| crystal | symmetry | system | method | remark | E_f [eV] |
|---|---|---|---|---|---|
| Sc₂Ag₂SnS₆ | C2/m | point defect Ag(Sc)×, relative to the pure elements, supercell of 33 atoms | r2SCAN+SOC | doubtful: it includes the strain energy of another functional's geometry | 6.06 |
| Ag₂InGaTe₄ | I4̄2m | point defect Ag(Ga)×, relative to the pure elements, supercell of 32 atoms | PET-OMat-S (machine-learned potential) | - | 1.14 |
| W₂GaSi₃ | P4mm | point defect V(W)× (next to 1 Ga and 9 Si), relative to the pure elements, supercell of 24 atoms | LDA | doubtful: it includes the strain energy of another functional's geometry | 3.67 |
| MgPt₆Al | P4/mmm | point defect Pt(Al)×, relative to the pure elements, supercell of 32 atoms | GGA-PBEsol | - | 3.26 |
| BaSrAl₄O₈ | Imm2 | point defect Hᵢ×, relative to the pure elements, supercell of 28 atoms | AM05 | doubtful: it includes the strain energy of another functional's geometry | 2.71 |
| InAl₂P₃ | P3m1 | point defect V(Al)× (site 1 of 4), relative to the pure elements, supercell of 48 atoms | MACE-MPA-0 (machine-learned potential) | - | 3.81 |
| Co3Ni3In2 | Amm2 | neutral In vacancy (site 1 of 2), 32-atom cell, from the pure elements | optPBE-vdW | doubtful: it includes the strain energy of another functional's geometry | 1.98 |
| Sc₆BSe₅ | C2/m | point defect V(Se)× (site 1 of 3), relative to the pure elements, supercell of 36 atoms | LDA | doubtful: it includes the strain energy of another functional's geometry | 4.42 |
| manganese disulphide | Pm | point defect Sᵢ×, manganese-rich, 24 atoms/cell | OFR2 | doubtful: it includes the strain energy of another functional's geometry | 2.64 |
| BaMg₂PtSi | I4mm | point defect V(Pt)×, relative to the pure elements, supercell of 25 atoms | HSE | doubtful: it includes the strain energy of another functional's geometry | 2.38 |
| V₂CuAl | P4/mmm | point defect Al(Cu)×, relative to the pure elements, supercell of 32 atoms | GGA-PBEsol | - | -0.35 |
| Ti₃In | Fm3̄m | point defect Ti(In)×, titanium-rich, 32 atoms/cell | GGA-PBEsol | - | 0.35 |
| SrLaAgS2Te | Cmcm | neutral Te interstitial, 36-atom cell, from the pure elements | GGA-PBEsol | - | 1.05 |
| La₈PtAs₃Te₄ | R3̄m | point defect V(As)×, relative to the pure elements, supercell of 32 atoms | optB88-vdW | doubtful: it includes the strain energy of another functional's geometry | 4.20 |
| La₅Si₂Te | Fmmm | point defect Te(Si)× (site 1 of 2), relative to the pure elements, supercell of 32 atoms | GGA-PBEsol | - | -1.29 |
| LaYSc2O6 | Pmn21 | neutral La vacancy, 40-atom cell, from the pure elements | GGA-PBEsol | - | 12.52 |
| BiSF | P6₃mc | point defect V(F)×, relative to the pure elements, supercell of 24 atoms | HSE | doubtful: it includes the strain energy of another functional's geometry | 4.22 |
| Ga₂Al₄P₃Sb₃ | P4̄m2 | point defect P(Al)× (site 1 of 2), relative to the pure elements, supercell of 24 atoms | SCAN+rVV10 | doubtful: it includes the strain energy of another functional's geometry | 2.43 |
| Sb₆S₄Te₅ | - | point defect V(Sb)× (site 5 of 6) in a sheet, relative to the pure elements, supercell of 30 atoms | HSE | doubtful: it includes the strain energy of another functional's geometry | 1.26 |
| Mg4CdTe5 | Cm | neutral Mg vacancy (site 3 of 4), 30-atom cell, from the pure elements | GGA-PBEsol | - | 4.01 |
| In₆GaN₇ | R3̄ | point defect V(In)×, relative to the pure elements, supercell of 28 atoms | HSE | doubtful: it includes the strain energy of another functional's geometry | 5.26 |
| Nb₂RhS₆ | - | point defect V(S)× (site 1 of 3) in a sheet, relative to the pure elements, supercell of 45 atoms | GGA-PBEsol | - | 2.16 |
| CaRh2GaGe | I4mm | neutral Rh vacancy, 25-atom cell, from the pure elements | r2SCAN+rVV10 | - | 2.19 |
| KAgCdS₂ | P2/c | point defect Cdᵢ×, relative to the pure elements, supercell of 30 atoms | HSE | doubtful: it includes the strain energy of another functional's geometry | 1.84 |
| Cu₆InSi | Pmm2 | point defect V(Cu)× (site 3 of 4), relative to the pure elements, supercell of 32 atoms | GGA-PBEsol | - | 0.71 |
| In₃Ga₅Se₆S₂ | P3m1 | point defect S(In)× (site 1 of 3), relative to the pure elements, supercell of 48 atoms | rVV10 | - | 1.96 |
| SrIrCuZn | R3m | point defect V(Sr)×, relative to the pure elements, supercell of 32 atoms | r2SCAN+SOC | doubtful: it includes the strain energy of another functional's geometry | 3.22 |
| Sc₃ZrSn₂N₂ | P3m1 | point defect V(Sn)× (next to 3 Sc, 6 Sn and 3 Zr), relative to the pure elements, supercell of 32 atoms | PET-OMat-S (machine-learned potential) | - | 2.03 |
| GaAlSe₃ | - | point defect V(Ga)× in a sheet, relative to the pure elements, supercell of 30 atoms | r²SCAN | - | 2.68 |
| Co2CuAl2 | R-3m | neutral Cu vacancy, 35-atom cell, from the pure elements | GGA-PBEsol | - | 1.69 |
| In₃AsSb₂ | P3m1 | point defect V(Sb)× (site 2 of 4), relative to the pure elements, supercell of 36 atoms | PBEsol+D3 | doubtful: it includes the strain energy of another functional's geometry | 2.18 |
| Mg2MnI6 | - | neutral I vacancy in a sheet, 36-atom cell, from the pure elements | optPBE-vdW | doubtful: it includes the strain energy of another functional's geometry | 2.97 |